DFT results

1. reaction in which HF₂⁻, accompanied by NH₄⁺, splits the Si–N bond of the silicon nitride model fragment Si(NH₂)₃-N(SiH₃)₂ in an aqueous medium, 3 more waters included explicitly, 1 mol dm⁻³ etchant with its components already associated, proceeds associatively: PBE0-D3(BJ)/SMD//B3LYP-D4 (remark: this method missed its lab check; the change with temperature is unreliable; probably overstates the barrier, as another protonated group would leave first; a lower path may exist; ωB97M-V's Si-N barriers are far below those from measured etch rates) log10(k_Eyring/s⁻¹) per bond at 80 °C with 1 mol/L pre-associated etchant -1.6
2. the aqueous cleavage of the Si-O bond of Si(OSiH3)2F-OSiH3 (a cluster model of SiO2) by F⁻, 3 further explicit waters, etchant at 1 mol/L, associative path: PBE0-D3(BJ)/SMD//B3LYP-D4 (remark: this method missed its lab check; rough, as its top isn't a saddle) log10 of the pseudo-first-order Eyring rate constant per bond in s⁻¹ at 25 °C and 1 mol/L etchant -0.5
3. Zn-Se hydrolysis step in acidic wet etching of ZnSe (modeled by the Zn(OH)(H₂O)₂-SeH cluster) with aqueous H₃O⁺, explicit solvation by 3 extra waters, 1 molar etchant, hydrolytic mechanism: LC-ωPBE-D3(BJ)/SMD//B3LYP-D4 (remark: this method missed its lab check; the change with temperature is unreliable; the metal has fewer neighbors than in many solids, so may react far more easily than its film; the metal may hold too few waters; ωB97M-V's barriers on metals are below measured ones) log10 of the pseudo-first-order Eyring rate constant per bond in s⁻¹ at 80 °C and 1 mol/L etchant 5.3, log10 of the pseudo-first-order Eyring rate constant per bond in s⁻¹ at 160 °C and 1 mol/L etchant 6.7
4. the aqueous cleavage of the Si-O bond of SiF3-OH by H2PO4⁻, 3 further explicit waters, etchant at 1 mol/L, associative path: r2SCAN-D4/SMD//B3LYP-D4 (remark: this method missed its lab check; the change with temperature is unreliable) log10 of the pseudo-first-order Eyring rate constant per bond in s⁻¹ at 80 °C and 1 mol/L etchant 6.8, log10 of the pseudo-first-order Eyring rate constant per bond in s⁻¹ at 160 °C and 1 mol/L etchant 7.7